DFT results

Calculations on a Na atom occupying a B lattice site (NaB) in h-BN with HSE06 hybrid DFT (remark: a charge may not be stable) yield a no-phonon line energy for electron trapping by the defect in charge state 0 of 2.85 eV, a structural relaxation energy after a defect of charge 0 captures an electron of 0.67 eV, a mean phonon energy of the q → q − 1 electron-capture transition with q = 0 of 106 meV, a classical energy barrier to non-radiative electron capture by the defect in charge state 0 of 1.76 eV, a photoluminescence peak energy for radiative recombination of a conduction-band electron with the defect in charge state 0 of 2.18 eV and a 300 K emission peak width (FWHM) for capture of a CBM electron by the 0 charge state of 0.64 eV.
Calculations on a Ti atom occupying a Ge lattice site (TiGe) in cristobalite-like GeSe<sub>2</sub> (I-42d) with DD-RSH-CAM (remark: this method missed its lab check on levels) yield a zero-phonon transition energy for hole capture by the q = -1 defect of 1.48 eV, a d<sub>FC</sub> (hole capture, initial charge state -1) of 0.32 eV, a mean energy of the phonons coupled to hole capture by a centre of charge -1 of 29 meV, a Huang–Rhys factor (lower bound) for hole capture in the -1 charge state of 10.9, a crossing-point barrier for nonradiative multiphonon hole capture by the center in charge state -1 of 1.05 eV and a PL band maximum ħω_max for radiative capture of a VBM hole in charge state -1 of 1.16 eV.